Simulation summary

MgAl2GeO6 (R3); rigid-ion Morse (force field); bulk modulus 229 GPa
PbSi3CGe3 (R3m); r2SCAN+SOC; volume 20.6 Å³/atom
Cs2HgPbS4 (C2); DFT-PBEsol (remark: without LO-TO splitting); highest zone-center phonon frequency 327 cm-1
KRbRuS2Cl4 (I-4m2); DFT (LDA); hole mass (harmonic mean over directions) 3.489 m_e
Nb2Cr3Mo (R-3m), +1% biaxial strain parallel to (0001), zero out-of-plane strain; DFT-HSE06 (remark: without LO-TO splitting); highest zone-center phonon frequency 383 cm-1
PbGe3 (R-3m); DFT-HSE06; formation energy 0.18 eV/atom
HfZr2SnC4 (P3m1); PET-OMAD-S (machine-learned potential); elastic constant C44 37.32 GPa; Poisson's ratio (Hill average) 0.380; longitudinal speed of sound in a polycrystal 5.424 km/s; transverse speed of sound in a polycrystal 2.388 km/s; elastic Debye temperature 318.7 K
Y2Ir2In (Immm), biaxial ε∥ = -3%, (100) plane; DFT-r2SCAN (remark: without LO-TO splitting); highest zone-center phonon frequency 202 cm-1
SrAuCuSi2 (I-4m2), uniaxially strained by -0.8% along [001]; DFT-HSE06 (remark: without LO-TO splitting); highest zone-center phonon frequency 376 cm-1
HfAuMg2 (F-43m); vdW-DF3-opt2; formation energy -0.20 eV/atom
Mg3SnS4 (P4/mmm); DFT (LDA); density of states within about 0.2 eV of the Fermi level 0.026 states/eV per atom
MgGeS2 (R-3m); DFT-PBEsol; hole mass (harmonic mean over directions) 0.756 m_e; shear modulus (Hill average) 45.55 GPa; Young's modulus (Hill average) 113.8 GPa; elastic constant C11 135.8 GPa; elastic constant C12 43.22 GPa
LaAuSbH (P3m1); PET-MAD-S 1.6 (machine-learned potential); volume 20.9 Å³/atom
V2MoS5Te (P3m1); r2SCAN+D3(BJ); formation energy -0.95 eV/atom
Sr2TaO4 (I4/mmm), at 2 GPa; DFT-PBEsol; lowest optical phonon at the zone centre (negative if imaginary) 94.81 cm⁻¹
SO3 (P21/c), +1.5% shear strain between [001] and [010]; HSE06+D3(BJ); calculated smallest direct gap 7.848 eV; energy relative to the unstrained cell 0.065 meV/atom; shear stress 0.095 GPa